Zr3Ag5 (1 1 0) surface in No. 123, 7.1 Å thick film; DFT-PBEsol; work function φ: 4.21 eV
C54 RuAl2 (0 0 1) surface, 4.4 Å thick film; hybrid DFT (HSE06); work function φ: 4.44 eV